Calculated properties

Within SevenNet-l3i5 (machine-learned potential), Fe3 Si1 (space group Pm-3m) (remark: without LO-TO splitting) is found to have a highest zone-center phonon of 330 cm⁻¹.